DFT results

[r2SCAN] D022 Ga3Hf (I4/mmm): principal EFG component Vzz at the Hf site = -3.98 ×10²¹ V/m², EFG asymmetry parameter η at the Hf site = 0.00, magnitude of e²qQ/h at the Hf site = 324 MHz, Hf NQR frequency ν_NQR (highest line) = 69.4 MHz
[r2SCAN] Y5Ru4In (P4/mmm): rigidity modulus = 43.0 GPa, tensile modulus = 113 GPa, Poisson's ratio ν = 0.31, calculated density = 7.62 g/cm^3, bulk modulus (K) = 97.5 GPa, universal anisotropy = 0.20
[r2SCAN] Au3PtSc4 (Pmm2): lightness in the CIE L*a*b* color space = 77, colour parameter a* = 1, CIE b* = 14, C* value in CIELAB color space = 14
[r2SCAN+rVV10 shifted to the HSE06 gap] Zn3AsI2Cl (Pm): refractive index at 589 nm in a direction 3° from the a axis = 2.38, refractive index at 589 nm nearly normal to the ab plane = 2.48, index of refraction along b at a wavelength of 589 nm = 2.52
[r2SCAN] Ca2NiRhSb2 (Ibam): magnitude of the Ni spin magnetic moment with spin-orbit coupling = 0.45 μB, magnitude of the Rh spin magnetic moment with spin-orbit coupling = 0.40 μB
[r2SCAN] Au2AgMg3Sc2 (P-4m2): occupation n_3d per Sc atom = 2.2, occupied Sc 3d band center relative to the Fermi level = -1.77 eV, occupation n_4d per Ag atom = 9.8, occupied Ag 4d band center relative to the Fermi level = -5.38 eV, occupation n_5d per Au atom = 9.7, occupied Au 5d band center relative to the Fermi level = -5.01 eV
[r2SCAN+rVV10 shifted to the HSE06 gap] BGSe (Pc): theoretical onset–gap separation (E_onset − E_gap) = 0.19 eV, E_onset (direct absorption, α = 10/μm) = 3.51 eV, direct optical absorption coefficient α at λ = 589 nm = 0.00 per μm, ideal PCE at 0.5 μm absorber thickness (direct transitions only) = 7.6 %
[r2SCAN] ZrBeAcN3 (P2_1/m): ΔEf = -1.52 eV/atom